{"compound": "rhombohedral Sc2SeP", "space_group": "R3m", "method": "r2SCAN", "ρph(300 K) in the ab plane [μΩ cm]": 24.78, "c-axis ρe-ph at room temperature [μΩ cm]": 213.8, "electron-phonon coupling constant λ": 0.296, "electronic MFP λe (T = 300 K) [nm]": 5.486}
{"compound": "Ti2Al", "space_group": "Cmcm", "system": "on the lattice of V2Al", "method": "PBEsol", "magnetic moment per atom [Bohr magnetons per atom]": 0.10}